{"compound": "Ba₃InCl₃F₆", "space_group": "P6₃/m", "method": "r2SCAN", "remark": "without LO-TO splitting", "top zone-centre optical mode [cm-1]": 460}
{"compound": "AgBiSCl₂", "space_group": "Cmcm", "method": "r2SCAN", "Ag–S nearest-neighbor distance [angstrom]": 2.46, "Bi–S nearest-neighbor distance [angstrom]": 2.68, "Bi–Cl nearest-neighbor distance [angstrom]": 2.81}